Q: What does optB88-vdW//rev-vdW-DF2 give for CH3CH2CHCH* -> CH3CHCHCH* + H* on PtSi(011) with Si termination, in the b < a < c setting (remark: the same calculation in rev-vdW-DF2 missed its lab check)?
A: The activation barrier from the adsorbed reactant is 0.78 eV.